Compound & System & Method & Remark & Ordinary component of the high-frequency dielectric tensor, E ⊥ c & ε∞ parallel to c \\
\hline
wurtzite AlN alloyed with Sr and Ti at 8.33% and 8.33% of the cation sites, respectively & stress-free, Al40Sr4Ti4N48 SQS supercell, one configuration & r²SCAN+rVV10 & this method missed its lab check & 4.83 & 5.08 \\
wurtzite Al0.67Sc0.33N alloyed with Zn and Ti at 8.33% and 8.33% of the cation sites, respectively & stress-free, Al24Sc16Ti4Zn4N48 SQS supercell, one configuration & hybrid DFT (HSE06) & the same calculation in r2SCAN+rVV10 missed its lab check & 5.13 & 5.46 \\
wurtzite ZnO alloyed with Li and B at 16.7% and 16.7% of the cation sites, respectively & stress-free, Zn32Li8B8O48 SQS supercell, one configuration & DFT (LDA) & the same calculation in r2SCAN+rVV10 missed its lab check & 3.98 & 4.09 \\
wurtzite Al0.83Sc0.17N with Lu on 16.7% of the cation sites & stress-free, one quasi-random Al32Sc8Lu8N48 cell & hybrid DFT (HSE06) & the same calculation in r2SCAN+rVV10 missed its lab check & 4.77 & 4.95 \\
wurtzite AlN alloyed with Li and Ta at 16.7% and 16.7% of the cation sites, respectively & stress-free, Al32Li8Ta8N48 SQS supercell, one configuration & r²SCAN+rVV10 & this method missed its lab check & 5.25 & 5.70 \\
wurtzite AlN alloyed with Be and Ti at 8.33% and 8.33% of the cation sites, respectively & stress-free, Al40Be4Ti4N48 SQS supercell, one configuration & DFT-PBEsol & the same calculation in r2SCAN+rVV10 missed its lab check & 5.02 & 5.45 \\
wurtzite ZnO with 16.7% Be on the cation sublattice & stress-free, Zn40Be8O48 SQS supercell, one configuration & DFT-PBEsol & the same calculation in r2SCAN+rVV10 missed its lab check & 4.53 & 4.63 \\
B4-type AlN with 16.7% of its cation sites occupied by La, columnar dopant ordering along the c axis & σ = 0, Al40La8N48 supercell & hybrid DFT (HSE06) & the same calculation in r2SCAN+rVV10 missed its lab check & 4.91 & 4.86 \\
wurtzite AlN alloyed with Ca and Zr at 16.7% and 16.7% of the cation sites, respectively & (0001) thin film under -2% biaxial strain, one quasirandom Al32Ca8Zr8N48 supercell & r²SCAN+rVV10 & this method missed its lab check & 5.11 & 5.26 \\
wurtzite AlN with Zn on 16.7% of the cation sites and Zr on 16.7% of the cation sites & (0001) film at +3% biaxial strain, one quasi-random Al32Zn8Zr8N48 cell & DFT-PBEsol & the same calculation in r2SCAN+rVV10 missed its lab check & 5.81 & 6.09 \\
wurtzite AlN alloyed with Zn and Si at 25% and 25% of the cation sites, respectively & stress-free, Al24Zn12Si12N48 SQS supercell, one configuration & DFT (r2SCAN) & the same calculation in r2SCAN+rVV10 missed its lab check & 4.59 & 4.76 \\
wurtzite GaN with Sc on 33.3% of the cation sites, with the dopants filling whole columns along c & stress-free, Ga32Sc16N48 cell & DFT-PBEsol & the same calculation in r2SCAN+rVV10 missed its lab check & 6.26 & 6.36 \\
wurtzite AlN with 4.17% In on the cation sublattice & stress-free, Al46In2N48 SQS supercell, one configuration & hybrid DFT (HSE06) & the same calculation in r2SCAN+rVV10 missed its lab check & 4.21 & 4.39 \\
wurtzite AlN with Sc on 16.7% of the cation sites & (0001) film at +2% biaxial strain, one quasi-random Al40Sc8N48 cell & DFT (r2SCAN) & the same calculation in r2SCAN+rVV10 missed its lab check & 4.62 & 4.84 \\
wurtzite AlN alloyed with Ca and Si at 4.17% and 4.17% of the cation sites, respectively & stress-free, Al44Ca2Si2N48 SQS supercell, one configuration & DFT (LDA) & the same calculation in r2SCAN+rVV10 missed its lab check & 4.54 & 4.74 \\
wurtzite AlN with 25% Sb on the cation sublattice & stress-free, Al36Sb12N48 SQS supercell, one configuration & DFT (r2SCAN) & the same calculation in r2SCAN+rVV10 missed its lab check & 6.88 & 7.50 \\
wurtzite AlN with 50% Y on the cation sublattice & stress-free, Al24Y24N48 SQS supercell, one configuration & r²SCAN+rVV10 & this method missed its lab check & 5.49 & 5.59 \\
wurtzite AlN alloyed with Be and Si at 25% and 25% of the cation sites, respectively & stress-free, Al24Be12Si12N48 SQS supercell, one configuration & r²SCAN+rVV10 & this method missed its lab check & 4.31 & 4.48 \\
wurtzite ZnO with 75% Mg on the cation sublattice & stress-free, Mg36Zn12O48 SQS supercell, one configuration & DFT-PBEsol & the same calculation in r2SCAN+rVV10 missed its lab check & 3.35 & 3.45 \\
wurtzite ZnO with 8.33% Cd on the cation sublattice & stress-free, Zn44Cd4O48 SQS supercell, one configuration & r²SCAN+rVV10 & this method missed its lab check & 4.59 & 4.64 \\
wurtzite AlN alloyed with Mg and Sn at 8.33% and 8.33% of the cation sites, respectively & stress-free, Al40Mg4Sn4N48 SQS supercell, one configuration & r²SCAN+rVV10 & this method missed its lab check & 4.44 & 4.68 \\
wurtzite AlN with Ca on 12.5% of the cation sites and compensating vacancies on 4.17% of the N sites & stress-free, Al42Ca6N46 SQS supercell, one configuration & DFT-PBEsol & the same calculation in r2SCAN+rVV10 missed its lab check & 5.15 & 5.38 \\
wurtzite GaN with Zn on 16.7% of the cation sites and Si on 16.7% of the cation sites & stress-free, one quasi-random Ga32Zn8Si8N48 cell & hybrid DFT (HSE06) & the same calculation in r2SCAN+rVV10 missed its lab check & 4.99 & 5.14 \\
wurtzite AlN with Ga on 16.7% of the cation sites and Y on 16.7% of the cation sites & stress-free, one quasi-random Al32Ga8Y8N48 cell & DFT (r2SCAN) & the same calculation in r2SCAN+rVV10 missed its lab check & 4.91 & 5.01 \\